Simulation summary

- cubic triniobium aluminide (space group Pm$\bar{3}$n, cubic), freestanding (100) thin film (t = 0.2 nm), 1-layer slab, top and bottom faces Al/Nb-terminated: PBEsol on rescaled r2SCAN geometries (remark: not checked against measurements) excess energy over the bulk crystal (0 K, surplus atoms referred to Al metal) 2.717 eV/atom, excess energy per nominal surface area (0 K, surplus atoms referred to Al metal) 2.45 J/m²
- cubic Al2 Sc1 (space group Fd$\bar{3}$m, cubic), freestanding (110) thin film (t = 0.62 nm), 5-atomic-layer slab with two Al-terminated surfaces: PBEsol on rescaled r2SCAN geometries (remark: not checked against measurements) excess energy over the bulk crystal (0 K, surplus atoms referred to Al metal) 0.521 eV/atom, excess energy per nominal surface area (0 K, surplus atoms referred to Al metal) 1.46 J/m²
- hexagonal rhenium (space group P6$_3$/mmc, hexagonal), freestanding [10$\bar{1}$0]-oriented nanowire, 0.48 nm in diameter,, 6 atoms per period: RPBE on rescaled r2SCAN geometries (remark: not checked against measurements) excess energy over the bulk crystal (0 K) 2.372 eV/atom, excess energy per nominal surface area (0 K) 3.08 J/m²
- orthorhombic iridium monosilicide (space group Pnma, orthorhombic), freestanding (001) thin film (t = 1.26 nm), slab of 16 atomic layers cleaved to leave Si 0.89 Å above the underlying Ir plane on each face: RPBE on rescaled r2SCAN geometries (remark: not checked against measurements) excess energy over the bulk crystal (0 K) 0.285 eV/atom, excess energy per nominal surface area (0 K) 1.98 J/m²
- tetragonal Al3 Hf1 (space group I4/mmm, tetragonal), freestanding [100]-oriented nanowire, 0.81 nm in diameter,, D022, Al$_9$Hf$_3$ per repeat unit, i.e. 12 atoms: RPBE on rescaled r2SCAN geometries (remark: not checked against measurements) excess energy over the bulk crystal (0 K) 0.974 eV/atom, excess energy per nominal surface area (0 K) 1.82 J/m²
- Ni (space group Fm-3m), free-standing 0.56 nm diameter [111] nanowire, 14 atoms per repeat: r2SCAN on rescaled PBEsol geometries (remark: not checked against measurements) excess energy over the bulk crystal (0 K) 1.288 eV/atom, excess energy per nominal surface area (0 K) 2.74 J/m²
- Al3Ir (space group P63/mmc), free-standing 0.46 nm diameter [10-10] nanowire, 8 atoms per repeat, as Al6Ir2: DFT (r2SCAN) (remark: not checked against measurements; partly reconstructed from the ideal cut; magnetic here, unlike the bulk, perhaps spuriously) excess energy over the bulk crystal (0 K) 1.523 eV/atom, excess energy per nominal surface area (0 K) 1.83 J/m²
- cubic tantalum(IV) carbide (space group Fm$\bar{3}$m, cubic), freestanding (100) thin film (t = 0.89 nm), 4-layer slab: RPBE on rescaled r2SCAN geometries (remark: not checked against measurements) excess energy over the bulk crystal (0 K) 0.214 eV/atom, excess energy per nominal surface area (0 K) 1.35 J/m²